{"compound": "tetragonal ZnIn₂SnP₄", "space_group": "I-42m, tetragonal", "method": "r2SCAN+rVV10", "maximum directional lattice thermal conductivity at 300 K from the Boltzmann transport equation with r2SCAN [W m⁻¹ K⁻¹]": 39.77}
{"compound": "CaNiIn2", "space_group": "Cmcm", "method": "r²SCAN", "signed spin polarisation of the current (majority +, minority −) [%]": 0.00, "minimum directional plasma frequency [eV]": 3.71, "highest Drude plasma frequency along any direction [eV]": 5.24, "resistivity–MFP product [10⁻¹⁶ Ω m²]": 15.0, "resistivity–mean free path product along the most favorable axis [10⁻¹⁶ Ω m²]": 12.0, "resistivity times electron mean free path along the axis where the product is largest [10⁻¹⁶ Ω m²]": 21.4}